DFT results

Calculations on CN in Pnnm, No. 58 with HSE03 yield a calculated E<sub>g</sub> of 5.1 eV.
With vdW-DF-cx, we obtain for VPtSe2Te2 in No. 164 (fixed TaPtSe2Te2 cell) a calculated E<sub>g</sub> of 0.0 eV.
Calculations on Zr<sub>5</sub>WZn<sub>2</sub> in I4/mmm, No. 139 with HSE06 yield a calculated E<sub>g</sub> of 0.0 eV.
With PBEsol+DMFT, we obtain for CrWMn<sub>2</sub>Rh<sub>12</sub> in I4/mmm, No. 139 a calculated E<sub>g</sub> of 0.0 eV.
With r²SCAN, we obtain for α-TiAu (uniaxial strain ε = -0.8% along [001]) a calculated E<sub>g</sub> of 0.0 eV.
Calculations on Sr<sub>2</sub>TeSe<sub>2</sub> in I4/mmm, No. 139 (pressurized to 3 GPa) with HSE06 yield a calculated E<sub>g</sub> of 1.6 eV.
With r²SCAN, we obtain for ordered YTa<sub>0.5</sub>Nb<sub>0.5</sub>Si in P-4m2, No. 115 a calculated E<sub>g</sub> of 0.0 eV.
Calculations on C<sub>6</sub>H<sub>9</sub>N<sub>3</sub>S<sub>2</sub> in P2<sub>1</sub>, No. 4 (pressurized to 1.5 GPa) with HSE06+D3(BJ) yield a calculated E<sub>g</sub> of 2.7 eV.
Calculations on Rb<sub>2</sub>TiBrCl<sub>5</sub> in I4mm, No. 107 (uniaxial strain ε = +0.75% along [110]) with AM05 yield a calculated E<sub>g</sub> of 1.8 eV.
With TM, we obtain for Hf<sub>4</sub>Ag<sub>3</sub>AuCu<sub>16</sub> in P-43m, No. 215 (pressurized to 3 GPa) a calculated E<sub>g</sub> of 0.0 eV.
With HISS, we obtain for Zr6NiBi2 in P-62m a calculated E<sub>g</sub> of 0.0 eV.
Calculations on Fe<sub>6</sub>InGe in P4/mmm, No. 123 ([110]–[001] shear strain: +4.5%) with GGA-PBEsol yield a calculated E<sub>g</sub> of 0.0 eV.
Calculations on PuRu in Pm-3m, No. 221 with GGA-PBEsol (remark: doubtful) yield a calculated E<sub>g</sub> of 0.0 eV.
Calculations on Ti<sub>2</sub>Co<sub>3</sub>Cu in R-3m, No. 166 with PBEsol+DMFT yield a calculated E<sub>g</sub> of 0.0 eV.
With HSE06+D3(BJ), we obtain for C<sub>3</sub>H<sub>3</sub>N<sub>7</sub>S<sub>3</sub> in P-1, No. 2 a calculated E<sub>g</sub> of 1.7 eV.
With TASK, we obtain for CaCdPH in P6<sub>3</sub>mc, No. 186 ((0001) biaxial strain, ε = -1%) a calculated E<sub>g</sub> of 2.1 eV.
Calculations on TiPd<sub>2</sub> in I4/mmm, No. 139 with PBEsol+SOC yield a calculated E<sub>g</sub> of 0.0 eV.
With HSE06, we obtain for Zr<sub>2</sub>TiV<sub>6</sub>Mn<sub>3</sub> in Immm, No. 71 (uniaxial strain ε = +1% along [001]) a calculated E<sub>g</sub> of 0.0 eV.
Calculations on Sc<sub>2</sub>Re<sub>2</sub>BC<sub>2</sub> in P1, No. 1 with HSE06 yield a calculated E<sub>g</sub> of 0.0 eV.
With HSE12, we obtain for niobium carbide (NbC) in P-6m2, No. 187 (uniaxial strain ε = +1.6% along [0001]) a calculated E<sub>g</sub> of 0.0 eV. Measurements on unstrained NbC (NaCl type, Fm-3m) find a band gap of 0 eV (a metal, no gap).
Calculations on CsRbK4Cl6 in C2/m with BEEF-vdW yield a calculated E<sub>g</sub> of 5.1 eV.
With LDA, we obtain for Pb<sub>2</sub>CdSnTe<sub>4</sub> in R3m, No. 160 (uniaxial strain ε = -1.5% along [0001]) a calculated E<sub>g</sub> of 0.2 eV.
Calculations on C8H8N2O2 in C2/c (at 4.5 GPa) with HSE06+D3(BJ) yield a calculated E<sub>g</sub> of 3.3 eV.
With AM05, we obtain for Cr<sub>6</sub>IrRh in Pm-3, No. 200 ((001) biaxial strain, ε = +2%) a calculated E<sub>g</sub> of 0.0 eV.